[r²SCAN+rVV10] hydroxylated (0001) slab of hexagonal La2O3 bearing 10.0 OH per square nanometer of surface, reaction O-H* + O-Hf(C5H5)(NMe2)2* → (O)2Hf(C5H5)(NMe2)* + HNMe2 (later ligand exchange; following O-H* + HfCp(NMe2)3 → O-Hf(C5H5)(NMe2)2* + HNMe2; the grafted Hf is bonded to one O and one OH of the surface), cell cross-section 1.20 nm² parallel to the surface: r(Hf-O), bond formed, in the product geometry = 2.00 Å
[LC-ωPBE-D3(BJ)/SMD//B3LYP-D4 with no outer waters] aqueous half-reaction [MoOCl(OH)3(H2O)]⁻ + H⁺ + e⁻ ⇌ [MoCl(OH)4(H2O)]⁻ (remark: the same calculation in ωB97M-V/SMD missed its lab check; the method's mean absolute error on like measurements is 0.44 V): standard potential E° vs. SHE = -0.23 V
[r²SCAN] interstitial B at the Σ9 (114)[1-10] symmetric tilt grain boundary in bcc W, one B atom per 0.21 nm² of boundary, pulled along its normal at 0 K with the lateral lattice held, 34-site bicrystal 4.5 Å across at its narrowest with boundaries 13 Å apart (remark: not checked against measurements): segregation-induced change in ideal GB tensile strength relative to the clean GB = 33.7 %
[rev-vdW-DF2] SiClI on Si-terminated tetragonal WSi2(112) (remark: this method missed its lab check): reaction energy of formation from gaseous HCl, SiH4, HI and H2 = -2.48 eV
[r²SCAN] oxygen interstitial (O_i) in amorphous InGaZnO4, charge -2, as an oxide ion, with O bonded to Zn at 1.93 Å, Ga at 1.95 Å, In at 2.10 Å, Zn at 2.10 Å (remark: a learned potential made the glass): harmonic frequency of the defect's highest localized mode with the host clamped = 576 cm^-1, Bader effective charge of that O = -1.30 e
[HSE] monoclinic HfO2 [P21/c], interstitial Ru, charge +1, spin 1/2, about Ci symmetry, nucleus: Hf with 7 O at 2.03 to 2.28 Å, 3.3 Å from the atom with the most spin, mean of 2 alike: spin-up minus spin-down electron count in the atom's Voronoi cell = 0.000 electrons
[r²SCAN] initially bare Si(100), with buckled dimers (p(2×2)), then modified (added HF: 5.1 per nm²), recoil ejection of H from the surface, kick along the outward normal to the H atom, which has 1 H-Si bond to the surface and is outermost, 1.18 nm² cell at 0 K: pre-kick H-Si surface-attachment bond length = 1.48 Å, atoms-in-molecules (AIM) charge on the kicked H before the impulse = -0.59 e
[r²SCAN] amorphous oxide with a metal composition of In:Ga:Zn = 4:1:1, In atom (bonded to 6 O; 2.78 Å from the defect) at an O vacancy holding two H (charge +2; as one H on metal and a hydroxyl; the missing O was bonded to 4 In; nearest metals In at 2.1 Å, In at 2.2 Å, In at 2.3 Å, In at 2.7 Å and In at 3.6 Å) (remark: not checked against measurements; a learned potential made the glass; includes a lasting rearrangement of the glass; without the cell's charged background, about 0.2 eV higher per unit of positive charge; with the core hole its sign may differ): initial-state In 1s core-level binding energy shift relative to the In average in the defect-free film = -0.36 eV, change in the atom's initial-state In 1s binding energy on introducing the defect = 0.21 eV
[harmonic transition-state theory on RPBE//rev-vdW-DF2] the reaction Ru(PhEt)(chd)* → Ru(PhEt)* + chd* on Ru(0001) precovered with 5.0 O per nm², 1.59 nm² cell, PhEt: ethylbenzene, chd: 1,3-cyclohexadiene (remark: DFT didn't follow the whole path; may be too fast, as any rise to the separated fragments isn't counted): log10(s_r) at 300 °C, with s_r the reactive sticking coefficient without blocking by the layer = -46.9
[HSE] substitutional Te on the W site in freestanding 2H-WTe2 monolayer (remark: the defect holds the carrier little better than the perfect sheet does; such values missed their lab check): (-1/-2) level relative to the valence band maximum = 1.64 eV, (-1/-2) level's depth below the conduction band minimum = -0.12 eV, (-1/-2) charge transition level relative to the vacuum level = -3.35 eV
[TASK on r²SCAN+rVV10 geometries] 2H-MoS2 (P63/mmc) with V on 12.5% of the Mo sites (2.3×10²¹ cm⁻³), bulk layered crystal, periodic array of neutral dopants, at the undoped r2SCAN+rVV10 lattice, no spin-orbit coupling (remark: the same calculation in HSE06 missed its lab check): c-axis optical effective mass of the pure host with the Fermi level rigidly shifted to give the same hole density = 1.17 m0, m*_opt ⊥ c (rigid-band model of the undoped host at the same hole density) = 0.853 m0
[rev-vdW-DF2] SiH3Cl adsorbate on the silicon-terminated (111) face of CoSi2 already covered by 16.1 additional silicon atoms per square nanometer, 1.12 nm² of surface per periodic cell: silicon–hydrogen bond length in the adsorbate = 1.49 Å, silicon–chlorine bond length in the adsorbate = 2.08 Å
[optB88-vdW//r²SCAN+rVV10] bare Mo(110), reaction MoCl5 → MoCl5* (between the inhibitors) at a full inhibitor layer of butylamine (bound by BuNH2 → C4H10N* + ½ H2; 5.9 per nm²), 1.54 nm² cell (remark: not checked against measurements; the inhibitors move aside, over an unknown barrier; the top may be a constrained point on the way into the layer): saddle-point energy relative to the isolated reactants = 0.89 eV
[r²SCAN with half a core hole] amorphous oxide with a metal composition of In:Ga:Zn = 4:2:3, O atom (neighbours Ga at 1.87 Å (which has 4 O), In at 2.22 Å (6 O), In at 2.32 Å (6 O)), quenched, defect-free, sample ID 1, 1 eV broadening applied, energy calibrant: measured ZnO peak (remark: not checked against measurements; a learned potential made the glass): cross section at the 1st of 2 maxima in the O K-edge NEXAFS spectrum = 0.99 Mb, σ_peak (O K-edge, 2nd of 2 peaks) = 1.11 Mb
[r²SCAN+rVV10] bare TiSi2 (C54) (001), reaction [C4H7O]* + Hf(NMe2)4 → NMe2* + [C4H7O]Hf(NMe2)3* (Hf(NMe2)4 = tetrakis(dimethylamido)hafnium) at a full inhibitor layer of butanal (bound by butanal → C4H7O* + H*; 3.8 per nm²), less one molecule per cell,, cell footprint 1.57 nm² (remark: not checked against measurements; the slab has a lower form): ΔE, separated reactants → adsorbed products = -0.34 eV
[PBEsol ΔSCF on r²SCAN+rVV10 geometries] amorphous SiO2 with 4.1 OH per nm², C atom (in a molecule with no bond to the surface; bonded to 3 H and C) of intact adsorbed BuNH2, coverage 0.69 per nm² (remark: its lab check passed, but had no case like this; one small patch, and a learned potential made the glass; the surface is metastable, as it has a lower form): C 1s XPS binding energy referred to the vacuum level of the surface before adsorption and calibrated to a single measured peak = 289.44 eV
[r²SCAN ΔSCF on r²SCAN+rVV10 geometries] TiN(111) slab capped by a complete O plane in place of the next N plane, with one O–H bond per three capping O atoms, Hf atom (bonded to 4 I, and to O of the surface) of intact adsorbed HfI4, adsorption density 1.08 nm⁻² (remark: its lab check passed, but had no case like this; an idealized termination; its calibration, in a metal, may not carry over; less sure for a transition metal in a compound): Hf 4f7/2 core-level binding energy (CLBE, Fermi-level reference, aligned to one measured peak) = 16.66 eV
[GGA-PBEsol] θ-Al2O3 [C2/m], W migration by the interstitial mechanism, path: the lowest for long-range travel along one line, charge +2 (remark: a rival form or path lies close; the supercell may bias an open shell's anisotropy; not checked against measurements): rate of change of the diffusion barrier with equibiaxial tensile strain in the (001) plane = -20 meV/%, strain sensitivity of the diffusion (migration) barrier, ∂E_m/∂ε, uniaxial stress along [100], tension positive = -67 meV/%
[LAK] Rh3Pb2S2 [R-3m, #166], r²SCAN geometry: v_F (Fermi-surface average) = 3.37 ×10⁵ m/s
[ωB97X-D3(BJ)] gas-phase ligand-exchange reaction SiF4 + AlH(CH3)2 → SiHF3 + Al(CH3)2F: TS entropy at 298 K and 1 bar relative to separated reactants (singlet pathway, step 2 of 2) = -164.7 J/(mol K), ΔZPVE (TS minus isolated reactants, singlet PES, step 2 of 2) = 11.0 kJ mol⁻¹
[r²SCAN-D4//PBE0-D3(BJ)] gas-phase reaction Ru(tmm)(CO)3 → Ru(tmm)(CO)2 + CO, tmm: trimethylenemethane (remark: the same calculation in ωB97M-V missed its lab check): ΔH_rxn at 298 K = 202.2 kJ mol⁻¹
[r²SCAN-D4//ωB97X-D3(BJ)] gas-phase dissociative ionization e⁻ + Ru(EtCp)Me(CO) → RuMe(CO) + EtCp⁺ + 2 e⁻ (remark: not checked against measurements; a ground state's spin is unsure): 0 K thermochemical limit for the reaction = 11.40 eV
[PBEsol on r²SCAN geometries] amorphous Al2O3 between Mo(110) electrodes with 6.2 more O per nm², model's 81 O atoms bonded to three Al in the amorphous Al2O3 in a stack (remark: atoms' shifts narrowly missed their lab check; one small model of the interface; the stack has a lower, rebuilt form; the shift's zero is unsure by a few tenths of an eV): average initial-state O 1s binding energy minus the mean value in the amorphous Al2O3 layer 3–5.5 Å from the metal = -0.12 eV, lowest O 1s binding energy shift without final-state screening, with zero at the mean line in amorphous Al2O3 at a distance of 3 to 5.5 Å from the metal = -0.97 eV, maximum initial-state ΔE_B(O 1s) relative to the mean E_B at 3–5.5 Å from the metal in amorphous Al2O3 = 1.02 eV
[HSE] wurtzite ZnO with Ca on 33.3% of the cation sites, stress-free, one quasi-random Zn32Ca16O48 cell (remark: this method missed its lab check): theoretical E_gap (counting any defect levels) = 3.27 eV